Calculated properties

Cu8As15TeO48 (space group C2) by r2SCAN => density 5.75 g/cm³, energy above competing phases 7 meV/atom, cohesive energy 4.10 eV/atom, states at Fermi level 0.16 per eV per atom